Calculated properties

formula  symmetry  system  method  result
L21 ScNi₂Ga  -  (110)-oriented surface, 8.4 Å slab  BEEF-vdW  vacuum work function 3.9 eV
HfSn₃S₅Se₃  Pm  -  HSE06+D3  calculated smallest direct gap 1.613 eV
HfTa₅N₆  P3̄m1  P_N (site 3 of 3), 1 out of 24  HSE06  ΔE_sub 2.2 eV
ordered SnS₀.₅Se₁.₅  R3̄m  two-dimensional (2D) nanosheet, layer count 2  rev-vdW-DF2  E_vac − E_VBM 6.3 eV